Simulation summary

Crystal & Space group & Method & Result \\
\hline
Au3AgS2 & R-3m, rhombohedral & r2SCAN+rVV10 & distance to the next valence band 0.00 eV \\
SnMoW & I4/mmm, tetragonal & DFT (r2SCAN) & interband ε2 (0.5 eV) 11; interband ε2 (0.75 eV) 8.8; interband ε2 (1 eV) 15; interband ε2 (1.25 eV) 15; interband ε2 (1.5 eV) 27; interband ε2 (2 eV) 36 \\
(SF3)(BF4) & Pnma & r2SCAN+rVV10 shifted to the HSE06 gap & refractive index at long wavelengths 1.45; electronic permittivity 2.09; refractive index at 589 nm 1.45; birefringence at long wavelengths 0.062; birefringence at 589 nm 0.066; Abbe number 71 \\
ludwigite-type Cu2FeO5B & - & hybrid DFT (HSE06) & sizes of the largest moments within atomic spheres (Fe) 4.05 μB; sizes of the largest moments within atomic spheres (Cu) 0.75 μB; sizes of the largest moments within atomic spheres (O) 0.12 μB \\
PtIrRuTi & Pmmm, orthorhombic & DFT (r2SCAN) & colour CIELAB (L*) 84; colour CIELAB (a*) -1; colour CIELAB (b*) -2; colour CIELAB (C*) 2 \\
LiCr(PO4)(OH) & P-1 & hybrid DFT (HSE06) & sizes of the largest moments within atomic spheres (Cr) 2.48 μB \\
MgBa2SbO6 & Fm-3m, cubic & DFT (r2SCAN) & net magnetic moment 0.10 μB/atom \\
InNaAs2O7 & C2/c, monoclinic & DFT (r2SCAN) & quadrupole coupling size (In) 53.4 MHz; highest NQR line (In) 8.67 MHz \\